Calculated properties

GAM predicts that Y2Sb(001) (P4/nmm) (d_slab = 8.4 Å) has an electronic density of states near the Fermi level (within about 0.2 eV) of 1.001 states/eV per atom.
DFT-HSE06 predicts that YSc2Pd4In(10-10) (R-3m) (d_slab = 5.4 Å) has an electronic density of states near the Fermi level (within about 0.2 eV) of 0.488 states/eV per atom.
r²SCAN+SOC predicts that Zr2TiNbN4(110) (P4mm) (d_slab = 11.1 Å) has an electronic density of states near the Fermi level (within about 0.2 eV) of 0.359 states/eV per atom.
DFT-HSE06 gives the (110) surface of Fe7Ga3 (C2/m) (10.5 Å film) an electronic density of states near the Fermi level (within about 0.2 eV) of 0.318 states/eV per atom and a largest local magnetic moment (spin contribution) of 3.201 μB.
DFT-PBEsol predicts that Pd8Au2Te(110) (C2/m) (d_slab = 3.9 Å) has an electronic density of states near the Fermi level (within about 0.2 eV) of 1.292 states/eV per atom.
vdW-DF2 predicts that NbCo2Ni(0001) (R-3m) (d_slab = 18.5 Å) has an electronic density of states near the Fermi level (within about 0.2 eV) of 0.895 states/eV per atom, a spin polarization P close to the Fermi level of -27.81 % and a largest local magnetic moment (spin contribution) of 0.661 μB.
DFT-r2SCAN predicts that SmMnSi (P4/nmm) (remark: doubtful: it relaxed to a cell whose proportions differ from the given one's by over 8%) has an electronic density of states near the Fermi level (within about 0.2 eV) of 1.833 states/eV per atom, a spin polarization P close to the Fermi level of 65.47 % and a largest local magnetic moment (spin contribution) of 5.749 μB.
r²SCAN+D3(BJ)-ATM gives AgAl6(11-20) (R-3m) (d_slab = 4.3 Å) an electronic density of states near the Fermi level (within about 0.2 eV) of 0.420 states/eV per atom.
DFT-r2SCAN predicts that La3B2N4(100) (Immm) (d_slab = 3.6 Å) has an electronic density of states near the Fermi level (within about 0.2 eV) of 0.426 states/eV per atom.
WC gives CaLaZn(100) (I4mm) (d_slab = 9.0 Å) an electronic density of states near the Fermi level (within about 0.2 eV) of 1.142 states/eV per atom.
DFT-PBEsol predicts that ordered NiGe0.5Si0.5 (Pmc21) has an electronic density of states near the Fermi level (within about 0.2 eV) of 0.279 states/eV per atom.
DFT-r2SCAN predicts that the (001) surface of V4CuTe8 (F-43m) (5.4 Å film) has an electronic density of states near the Fermi level (within about 0.2 eV) of 0.526 states/eV per atom, a spin polarization P close to the Fermi level of 23.55 % and a largest local magnetic moment (spin contribution) of 1.866 μB.
DFT-PBEsol gives the (010) surface of TaW2Mo (Imm2) (9.0 Å film) (remark: doubtful) an electronic density of states near the Fermi level (within about 0.2 eV) of 0.650 states/eV per atom.
DFT-PBEsol gives L12 ZrAl3(111) (d_slab = 11.8 Å) an electronic density of states near the Fermi level (within about 0.2 eV) of 0.312 states/eV per atom.
r²SCAN+SOC gives MoSi2(001) (Pnma) (d_slab = 8.4 Å) an electronic density of states near the Fermi level (within about 0.2 eV) of 0.225 states/eV per atom.
DFT-PBEsol gives the (010) surface of La2AgCu (Pmn21) (22.4 Å film) an electronic density of states near the Fermi level (within about 0.2 eV) of 0.905 states/eV per atom.
DFT-HSE06 gives Hf4MoPd3(110) (P4/mmm) (d_slab = 6.9 Å) (remark: doubtful) an electronic density of states near the Fermi level (within about 0.2 eV) of 0.721 states/eV per atom.
DFT-HSE06 predicts that La2PdIn2 (C2/m) has an electronic density of states near the Fermi level (within about 0.2 eV) of 0.591 states/eV per atom.
DFT-r2SCAN predicts that La6ZnBi2 (P-62m) has an electronic density of states near the Fermi level (within about 0.2 eV) of 1.383 states/eV per atom.
DFT-PBEsol predicts that a (100) film of CaAgCuSi2 (about 8 Å thick) has an electronic density of states near the Fermi level (within about 0.2 eV) of 0.350 states/eV per atom.
DFT-PBEsol gives Mo2O3 (R-3c) an electronic density of states near the Fermi level (within about 0.2 eV) of 0.154 states/eV per atom.
DFT-PBEsol gives Sc4CS3 (I4/mmm) an electronic density of states near the Fermi level (within about 0.2 eV) of 0.336 states/eV per atom, a Voigt–Reuss–Hill shear modulus of 81.09 GPa, a Young's modulus (Voigt–Reuss–Hill average) of 197.1 GPa, an elastic constant C11 of 286.6 GPa, an elastic constant C12 of 35.80 GPa and an elastic constant C13 of 38.56 GPa.
r²SCAN+SOC predicts that BaIrRhB2 (I-4m2) has an electronic density of states near the Fermi level (within about 0.2 eV) of 0.219 states/eV per atom.
SOGGA predicts that a (10-10) film of KCoCl3 (about 12 Å thick (on the ordered crystal's own axes)) has an electronic density of states near the Fermi level (within about 0.2 eV) of 0.845 states/eV per atom, a spin polarization P close to the Fermi level of -94.94 % and a largest local magnetic moment (spin contribution) of 2.430 μB.